Simulation summary

Task: estimate the rev-vdW-DF2 result for CaCuBN (space group P4/nmm).
Answer: DOS within ~0.4 eV of EF 0.260 states/eV per atom

Task: estimate the BEEF-vdW result for TiNbPdZn (space group P4mm).
Answer: DOS within ~0.4 eV of EF 0.833 states/eV per atom

Task: estimate the r²SCAN+D3(BJ) result for Ti4NbC4 (space group I4/m).
Answer: DOS within ~0.4 eV of EF 0.361 states/eV per atom

Q: What does AM05 give for Cd on the Pd site in intermetallic Sc4PdNi2Cu (space group #166) (sublattice concentration 1/4)?
A: The DOS within ~0.4 eV of EF is 0.752 states/eV per atom.

Task: estimate the DFT-PBEsol result for Sb on the Ge site in D03 Fe3Ge (sublattice concentration 1/8).
Answer: DOS within ~0.4 eV of EF 0.860 states/eV per atom, spin polarization ratio near the Fermi energy 0.52 %, total magnetic moment per cell 40.73 μ_B and maximum atom-resolved spin moment 2.602 μ_B

Task: estimate the rev-vdW-DF2 result for Hf2S2Se4Ti (space group #164).
Answer: DOS within ~0.4 eV of EF 0.287 states/eV per atom

Task: estimate the DFT-PBEsol result for Ta on the Zr site in intermetallic MgZrAu6 (space group #12) (sublattice concentration 1/4).
Answer: DOS within ~0.4 eV of EF 0.349 states/eV per atom

Task: estimate the AM05 result for a neutral Mg vacancy in intermetallic CaMg2Au2 (space group #123) (simulation box of 30 atoms).
Answer: DOS within ~0.4 eV of EF 0.442 states/eV per atom

Task: estimate the DFT-HSE06 result for a neutral Hf vacancy (site 3 of 3) in hafnium gallium carbide Hf5Ga2C3 (space group #2) (simulation box of 30 atoms).
Answer: DOS within ~0.4 eV of EF 0.215 states/eV per atom

Q: What does DFT (LDA) give for Ru4Rh3Co5 (space group P3m1)?
A: The DOS within ~0.4 eV of EF is 1.295 states/eV per atom, the spin polarization ratio near the Fermi energy is -0.58 % and the maximum atom-resolved spin moment is 1.621 μ_B.

Q: What does r²SCAN+SOC give for AlGaPdPtZr2 (space group #38)?
A: The DOS within ~0.4 eV of EF is 0.578 states/eV per atom.

Q: What does DFT-HSE06 give for In substituting for Tl in YPdTl (space group P31m) (1 in 9)?
A: The DOS within ~0.4 eV of EF is 0.496 states/eV per atom.

Task: estimate the DFT-PBEsol result for intermetallic HfCoNi4 (space group #216).
Answer: DOS within ~0.4 eV of EF 1.286 states/eV per atom, spin polarization ratio near the Fermi energy -46.77 % and maximum atom-resolved spin moment 1.540 μ_B

Q: What does DFT-r2SCAN give for a neutral Zn-on-Al antisite (5-fold site) in Ca2MgZn4Al3 (space group P-4m2) (30-atom cell)?
A: The DOS within ~0.4 eV of EF is 0.421 states/eV per atom.

Task: estimate the revTPSS result for orthorhombic dichromium boride.
Answer: DOS within ~0.4 eV of EF 0.806 states/eV per atom

Task: estimate the SOGGA11 result for Ni on the Cu site (next to 3 Al, 3 Co, 1 Cu and 4 Hf) in intermetallic Hf2CoCu3Al2 (space group #156) (sublattice concentration 1/12).
Answer: DOS within ~0.4 eV of EF 0.527 states/eV per atom